DFT results

Formula & Space group & Case & Method & Remark & Result \\
\hline
4H-SiC & P63mc, hexagonal & defect pair of a C-site vacancy and a substitutional vanadium impurity at the Si site, on h-site C and h-site Si, spin moment 1 μB for charge +2 and 2 μB for charge +1, metastable state at charge +2 & HISS & such barriers missed their lab check, and real ones can be far lower & Eb,p (classical, CC diagram, q = +1 before capture) 0.01 eV; non-radiative hole-capture barrier by Marcus theory, starting from charge state +1 0.01 eV \\
MoP & P-6m2, hexagonal & freestanding 0.65 nm thick membrane with (11-20) surface orientation, made, 4 layers of atoms, upper face decorated with ordered chlorine adatoms at an areal density of 5.6 nm⁻² & r2SCAN & magnetic here, unlike the bulk, perhaps spuriously; functionals differ widely on its moments & density of states at the Fermi energy per conductor atom 0.395 states/(eV atom) \\
GaAs & - & Se–Cu defect pair (Se_As–Cu_Ga), charge -1, atom: Cu with 3 As at 2.35 Å and 1 Se at 2.46 Å, part of the defect & r2SCAN ΔSCF & such values missed their lab check, which had only other elements; one k-point can split like atoms by about 0.3 eV & ΔEB(Cu 2p) relative to Cu_Ga (q = -2) 0.27 eV; Cu 2p initial-state CLS vs. Cu_Ga (q = -2) 0.12 eV; final-state contribution to the Cu 2p core-level shift relative to Cu on the Ga site in charge state -2 0.15 eV \\
HfZrO4 & Pc & W on Hf's site next to a vacancy of Zr, polar orthorhombic phase, Hf and Zr in alternate (001) planes, charge -3, spin 1/2, about C1 symmetry, nucleus: O with 1 W at 1.94 Å, 1 Zr at 2.21 Å and 1 Hf at 2.24 Å, 1.94 Å from the atom with the most spin & r2SCAN on HSE06 geometries & - & CQ(¹⁷O) 2.97 MHz; atomic spin population (Voronoi partitioning) 0.065 electrons \\
fluorine-passivated Si(100)-2×1 surface with one fluorine atom on each dimer atom & - & etch step (*Si)2SiF2 + Cl2(g) → (*Si)SiClF2 + *SiCl (Cl2 breaking the Si-Si back bond; once the site has reacted with 1 F2), 1.18 nm² surface cell & RPBE//r2SCAN+rVV10 & r2SCAN+rVV10 missed its lab check on barriers; a lower path may exist; for an etchant aimed at that atom, though a free one may go elsewhere; the molecule's second half may instead land elsewhere or escape & Ea (reverse) 2.18 eV \\
additional Mo atom in BPSG containing three B and two P atoms for every 14 Si atoms & - & +2 charge state, Fermi level at the middle of the gap, averaged over supercells using the most stable site in each & r2SCAN+rVV10 on r2SCAN geometries & not checked against measurements; the glass is a bond-switching model & dissolution energy relative to bulk Mo 3.86 eV; solution energy referenced to the isolated Mo atom -2.13 eV \\
dissociation of adsorbed CH3CHCH2 into adsorbed CH3CHCH and H on Rh(100) & - & - & optB88-vdW//rev-vdW-DF2 & the same calculation in rev-vdW-DF2 missed its lab check & activation barrier relative to the adsorbed reactant 0.47 eV; transition-state energy relative to the gas-phase reactant -0.94 eV \\
cyclo[C(CH2)CHCHCHCH] adsorbed on Al-terminated D023-ZrAl3(110) & - & - & r2SCAN+rVV10//rev-vdW-DF2 & the same calculation in rev-vdW-DF2 missed its lab check & adsorption energy E_ads (negative = bound) -2.10 eV; formation energy w.r.t. CH4(g) + H2(g) 6.73 eV \\
TaI5 + (CH3)2NNH2 → Ta(CH3N(CH3)NH)I4 + HI (protonolysis, gas phase) & - & - & ωB97X-D3(BJ) & - & entropy of the singlet transition state for step 2 of 2 relative to the separated reactants at 298 K and 1 bar -187.2 J/(mol K); ZPE(TS) − ΣZPE(separated reactants) for step 2 of 2 on the singlet path -9.2 kJ mol⁻¹ \\
Al2Sc & Fd-3m, cubic & free-standing [110] nanowire (d = 0.62 nm), Al6Sc3 per period, 9 atoms in total & r2SCAN & magnetic here, unlike the bulk, perhaps spuriously & mean relative bond-length change Δd/d0 on relaxing the ideal bulk-truncated structure -3.1 %; maximum wire width measured from nucleus to nucleus 4.6 Å \\
amorphous In-Ga-Zn oxide (In:Ga:Zn = 10:1:1) & - & O atom (bonded to 3 In and 1 Ga; to 4 In without the defect; 1.72 Å from the defect) at an O vacancy (charge +2; the missing O was bonded to 2 In and 1 Ga; nearest metals Ga at 1.3 Å, In at 2.4 Å, In at 2.5 Å, Zn at 2.9 Å and In at 3.3 Å) & HSE06 on r2SCAN geometries & such values missed their lab check; a learned potential made the glass; includes a lasting rearrangement of the glass & C_Q (e²qQ/h) of ¹⁷O 3.93 MHz \\
short-circuited Ru(0001)/Hf0.5Zr0.5O2(111)/Ru(0001) capacitor with a polar Pca2_1 film & - & 6 cation planes thick, ordered alloy, hcp Ru strained to fit the film, abrupt single-domain model, polarization counted from cubic fluorite, with Hf in place of all the outermost cations at its top interface, polarized away from the top interface & RPBE on r2SCAN+rVV10 geometries & the same calculation in HSE06 missed its lab check & electron injection barrier at the electrode from which the polarization points away 1.56 eV; φBn at the interface where P points from the film into the electrode 1.83 eV; Schottky barrier for holes ΦBp (P away from the contact) 2.58 eV; p-type SBH (polarization into the interface) 2.31 eV \\
In-Ga-Zn oxide (amorphous, 3:1:1 metal atomic ratio) & - & O atom (neighbours Ga at 1.82 Å (which has 4 O), Zn at 2.04 Å (4 O), In at 2.20 Å (6 O), In at 2.64 Å (5 O); 2.39 Å from the defect) at interstitial H (charge -1; as H on metal; nearest metals Zn at 1.9 Å, In at 1.9 Å, In at 2.1 Å, In at 3.1 Å and In at 3.2 Å) & r2SCAN ΔSCF & not checked against measurements; a learned potential made the glass; usually not the lowest form at this charge; includes a lasting rearrangement of the glass; without the cell's charged background, about 0.2 eV higher per unit of positive charge & O 1s chemical shift in binding energy, referenced to the average of all O sites in the defect-free film -0.44 eV \\
the reaction Ni(CH2CHCH2)(Cp)* → Ni(Cp)* + CH2CHCH2* on Ni/Si-terminated NiSi(111) precovered with 4.3 I per nm² & - & 1.16 nm² cell & optB88-vdW//rev-vdW-DF2 & the same calculation in rev-vdW-DF2 missed its lab check on clean surfaces' barriers; the layer rearranges into a higher form than its reference, and a lower one may exist; the clean surface was searched harder than the layer; it binds differently on the clean surface & ΔETS relative to the clean surface (gas-phase reference for both) 1.61 eV \\
amorphous Si3N4 with 4.3 NH2/nm² and 4.3 NH/nm² & - & band of the antisymmetric Si-C stretch of CH3 bonded to Si (mixed with the antisymmetric Si-N stretch of N bonded to three Si; the higher in wavenumber of 2 such; one mode per cell) at the reacting site after the step N-H* + SiMe3(NMe2) → N-SiMe3* + HNMe2, cell area 1.2 nm² & rev-vdW-DF2 & such values missed their lab check in r2SCAN+rVV10; one small patch, and a learned potential made the glass; the product may have lower forms; less sure, as it couples to atoms that were held & harmonic normal-mode frequency 703 cm^-1 \\
alpha-quartz SiO2 & P3221 & Mg on Si's site next to S on O's site, charge -1, spin 1/2, about C1 symmetry, nucleus: O with 2 Si at 1.61 to 1.62 Å, 3.17 Å from the atom with the most spin & DD-PBE0 on HSE06 geometries & - & a_iso(¹⁷O) -11.3 MHz; ¹⁷O dipolar hyperfine coupling T (A∥ = a_iso + 2T) -2.42 MHz; CQ(¹⁷O) -5.62 MHz; atomic spin population (Voronoi partitioning) 0.021 electrons \\